DFT results

V6Mo5Cr (Cmmm) by r²SCAN -> states at the Fermi level per eV per atom of its element (V 3d) 0.55, states at the Fermi level per eV per atom of its element (Mo 4d) 0.40, states at the Fermi level per eV per atom of its element (Cr 3d) 0.59